Computed values

| compound | space group | system | theory | remark | result |
|---|---|---|---|---|---|
| Ag₂BaSiSe₂Te₂ | C2 | - | hybrid DFT (HSE06) | - | separation of the closest pair of atoms 2.270 Å |
| AgAu₂Nb | P4/mmm | (110)-oriented surface, 8.1-Å-thick slab | rMS-RPBEl | - | DOS near E_F (about ±0.2 eV) 0.863 states/eV per atom |
| AlAgY | P6̄m2 | neutral Vac_{Y} center (site 1 of 2), 36 atoms per supercell | DFT (r2SCAN) | doubtful: a label or description may not fit the structure that was computed | average outward displacement of the defect's nearest neighbors -0.159 Å; maximum host-atom displacement 0.493 Å |
| SnAg₂Te₃ | Cmc2₁ | - | r2SCAN+D3(BJ) | - | heat of formation -0.11 eV per atom |